Computed values

Formula, Symmetry, System, Functional, Remark, Result
single interstitial Co atom in a-As2Se3, -, "charge +2, mean over cells' lowest sites", r2SCAN, a learned potential made the glass; the guest binds to a flaw of the glass in some cells, Bader charge of Co 0.68 e; total magnetisation 2 μ_B
tetragonal rutile tin(IV) oxide, -, "complex of a gallium dopant on a tin site and hydrogen at an interstitial site (Ga_Sn–H_i), charge 0, Cs symmetry, local vibrational mode: the 4th highest of 4, mostly of atoms other than the defect's H, in a phonon gap", r2SCAN, "its lab check passed, but had no case like this", ω_harm 429 cm⁻¹; harmonic frequency ω with an O atom 0.98 Å away from the defect's H labeled as ¹⁸O instead of ¹⁶O 416 cm⁻¹
"SiO2(101) (α-cristobalite, 4.9 single silanols/nm²)", -, "reaction O-SiH3* + H2Se → O-SiH2(SeH)* + H2 (co-reactant's ligand exchange; following O-H* + SiH3(NiPr2) → O-SiH3* + HNiPr2; the grafted Si is bonded to one O of the surface), 1.63 nm² cell", r2SCAN+rVV10, charges from the smooth valence density, Bader partial charge q of the Si reaction center in the transition state 2.75 e; Bader partial charge q of the Se reaction center in the transition state -0.39 e
Ru2Al3, "I4/mmm, #139", "Ar at a vacancy trap on the Al sublattice, the lowest of the inequivalent Al sites", PBEsol on rescaled r2SCAN geometries, "not checked against measurements; the small cell strains the interstitial, raising its energy", log10 of the vacancy concentration per host atom required to trap 50% of the Ar at 100 °C -74.8; log10 of the vacancy concentration per host atom required to trap 50% of the Ar at 400 °C -41.8; log10 of the vacancy concentration per host atom required to trap 50% of the Ar at 800 °C -26.5
a-HfO2 (6.7 OH/nm²), -, "band of the bend of OH bonded to two Hf (mixed with the antisymmetric Hf-O stretch of OH bonded to two Hf; the 3rd highest in wavenumber of 4 such; one mode per cell) at the reacting site after the step O-H* + HfCl4 → O-HfCl3* + HCl, 1.2 nm² cell", PBEsol, "such values missed their lab check in r2SCAN+rVV10; one small patch, and a learned potential made the glass; the product may have lower forms", harmonic vibrational wavenumber ν̃ 593 cm⁻¹
"aqueous cleavage of the Zn-O bond of Zn(OH)(H2O)2-OZn(OH)(H2O)2 (a cluster model of an oxide of In, Ga, Zn or Sn, such as IGZO or ITO) by water (helped by NH3)", -, "3 further explicit waters, etchant at 1 mol/L, hydrolysis", ωB97M-V/C-PCM//B3LYP-D4, "this method missed its lab check; the change with temperature is unreliable; the metal has fewer neighbors than in many solids, so may react far more easily than its film; the metal may hold too few waters; ωB97M-V's barriers on metals are below measured ones; forms with a further bridge, which can be much lower, were left out", log10 of the pseudo-first-order Eyring rate constant per bond in s⁻¹ at 80 °C and 1 mol/L etchant 4.0
hexagonal lanthanum sesquioxide, "P-3m1, #164", "silicon dopant on a lanthanum site (Si_La), charge 0, spin 1/2, about Cs symmetry, nucleus: La with 7 O at 2.35 to 2.76 Å, 4.06 Å from the atom with the most spin, mean of 2 alike", DD-PBE0 on HSE06 geometries, this charge is never the stable one; probably depends on the cell's size, atomic spin population (Voronoi partitioning) 0.003 electrons
copper, "Fm-3m, #225", "random substitution of copper by molybdenum, 2.9 per 100 lattice sites, begun with parallel moments", PBEsol, relaxed without spin, "RMS atomic displacement from lattice sites 0.04 Å; ε_max, largest principal strain against the volume-matched perfect crystal, in any cell, ±2 pp 1.0 %"
silicon dangling bond with one oxygen and two silicon neighbors close to the interface of a HfO2/SiO2 bilayer on Si(001) (model 2), -, "0.5 Å into the Si from interface 1, the upper (001) face of Si against SiO2, total charge 0, reaction: Si• + HCl → Si-Cl + H", HSE06 + transition-state theory with a kT/h prefactor, one path at one site in one model; not checked against measurements, "common logarithm of the forward rate coefficient in s⁻¹, with zero-point correction, at 125 °C 7.3; common logarithm of the forward rate coefficient in s⁻¹, with zero-point correction, at 400 °C 9.9; log10 of the backward rate constant in s⁻¹, including ZPE correction, at 125 °C 6.5; log10 of the backward rate constant in s⁻¹, including ZPE correction, at 400 °C 9.4"
amorphous ternary oxide containing gallium and zinc in a mole ratio of 5 to 1, -, "O atom (bonded to 3 Ga at 1.85 to 1.91 Å) (the higher in coupling of 2 such), defect-free, quenched sample 6", LAK on r2SCAN geometries, such values missed their lab check; a learned potential made the glass, electric quadrupole coupling constant C_Q of the O-17 nucleus 5.94 MHz
cubic yttrium sesquioxide, -, "chlorine dopant on an oxygen site (Cl_O), charge -1, spin 1, about C1 symmetry, nucleus: Y with 6 O at 2.27 to 2.33 Å, 3.62 Å from the atom with the most spin", r2SCAN on HSE06 geometries, -, atomic spin population (Voronoi partitioning) 0.112 electrons
pristine Mo(110), -, "band of the antisymmetric C-H stretch of CH3 bonded to C (mixed with the antisymmetric C-H stretch of CH2 bonded to C and Zn; the 2nd highest in wavenumber of 3 such; one mode per cell) at the reacting site after the step ZnEt2 → ZnEt* + Et*, 1.1 nm² cell", PBEsol, not checked against measurements; the product may have lower forms, out-of-plane IR intensity per cell 0.1 km/mol
•C≡Si3 center with Cl added close to the interface of Al2O3 with (0001)-oriented 4H-SiC, -, "1.1 Å into the 4H-SiC from interface 2, the C face, (000-1), of 4H-SiC against Al2O3", HISS, one site in one model; a lower structure may be missing; the passivant also bonds to other atoms; the passivant doesn't stay bonded at the defect; the defect moves or rebonds away from this site; its depth differs with its charge; the same calculation in HSE06 missed its lab check, E(0/-1) − EV in terms of the 4H-SiC valence band edge 0.79 eV
"Y,Mo co-doped antipolar orthorhombic Pbca ZrO2 with 6.25% Y and 3.12% Mo on the cation sites", -, "stress-free, one quasi-random Zr29Y2MoO64 cell", HSE06 on r2SCAN+rVV10 geometries, not checked against measurements, ΔE vs. Pca2_1 -5.3 meV per formula unit
reconstructed F-terminated amorphous Al2O3, -, "recoil ejection of AlF from the surface, kick along the outward normal to the group AlF as a whole, which has 3 Al-O bonds to the surface and whose Al lies 1.40 Å below the highest atom, 1.11 nm² cell at 0 K, one trajectory after a recoil of 18.28 eV", r2SCAN molecular dynamics, a learned potential made the glass, outward z-displacement of AlF at time 62.06 fs 3.51 Å; outward z-displacement of AlF at time 76.72 fs 4.00 Å
pristine Ru(0001), -, "band of the rock of CH2 bonded to C and two Ru (the 3rd highest in wavenumber of 3 such; one mode per cell) at the reacting site after the step Et* → CH2=CH2* + H* (earlier: Et is adsorbed alone), 1.0 nm² cell", rev-vdW-DF2, such values missed their lab check in r2SCAN+rVV10; the product may have lower forms, harmonic vibrational wavenumber ν̃ 673 cm⁻¹